compound; symmetry; system; method; remark; result
trigonal Hf2NbC3 (10-10) surface; P-3m1, #164; 5.6 Å thin film; DFT (PBEsol); doubtful: the average over energy may be far from the value at the Fermi level itself, and can even change the other way; DOS within ~0.2 eV of EF 0.366 states/eV per atom
BaIrSnGe; P4/nmm; (100) surface, 8.4 Å film; r2SCAN meta-GGA; doubtful; DOS within ~0.2 eV of EF 0.393 states/eV per atom
orthorhombic NpPt (010) surface; Cmcm, #63; 20.6 Å thin film; r2SCAN meta-GGA; doubtful: the cells may be in different spin or electronic states, so their differences needn't come from the stated change; "DOS within ~0.2 eV of EF 1.484 states/eV per atom; degree of spin polarisation around EF 62.95 %; maximum site-projected spin moment 3.934 μB"
orthorhombic CoPt3Cu2 (110) surface; Pmm2, #25; 6.5 Å thin film; HSE06 hybrid DFT; -; "DOS within ~0.2 eV of EF 0.373 states/eV per atom; degree of spin polarisation around EF -23.77 %; maximum site-projected spin moment 2.509 μB"
orthorhombic UFe2CSi (100) surface; Cmcm, #63; 7.3 Å thin film; r2SCAN meta-GGA; doubtful: the cells may be in different spin or electronic states, so their differences needn't come from the stated change; "DOS within ~0.2 eV of EF 0.880 states/eV per atom; degree of spin polarisation around EF -14.05 %; maximum site-projected spin moment 2.398 μB"
tetragonal PtAg3 (100) surface; I4/mmm, #139; 8.1 Å thin film; HSE12s+SOC; -; DOS within ~0.2 eV of EF 0.246 states/eV per atom
tetragonal Pt4Ag (101) surface; I4/m, #87; 9.9 Å thin film; vdW-DF3-opt2; -; DOS within ~0.2 eV of EF 1.478 states/eV per atom
monoclinic Pt5Al (100) surface; C2/m, #12; 5.7 Å thin film; DFT (PBEsol); -; DOS within ~0.2 eV of EF 0.800 states/eV per atom
MgScIr2Ga2; -; (11-20)-oriented slab, ca. 9 Å thick; r2SCAN meta-GGA; doubtful; DOS within ~0.2 eV of EF 0.407 states/eV per atom
trigonal BaSrPt; P3m1, #156; -; r2SCAN meta-GGA; -; DOS within ~0.2 eV of EF 0.409 states/eV per atom
ScHfCu; P4/nmm; -; r2SCAN meta-GGA; -; DOS within ~0.2 eV of EF 1.165 states/eV per atom
YMnSiN; -; (100)-oriented slab, ~7 Å thick, indexed on the ordered crystal's axes; DFT-LDA; -; "DOS within ~0.2 eV of EF 0.520 states/eV per atom; degree of spin polarisation around EF -12.38 %; maximum site-projected spin moment 2.951 μB"
β-FeB; Pnma; (001) surface, 5.9 Å film; DFT (PBEsol); -; "DOS within ~0.2 eV of EF 0.610 states/eV per atom; degree of spin polarisation around EF -50.37 %; maximum site-projected spin moment 1.944 μB"
BaGa3; P63/mmc; (10-11) surface, 10.9 Å film; r2SCAN meta-GGA; -; DOS within ~0.2 eV of EF 0.435 states/eV per atom
Ni2ZnAl2; P-3m1; (0001) surface, 4.9 Å film; DFT (PBEsol); doubtful; DOS within ~0.2 eV of EF 0.485 states/eV per atom
Zr2Sn; P63/mmc; (11-20) surface, 10.0 Å film; HISS; doubtful; DOS within ~0.2 eV of EF 0.442 states/eV per atom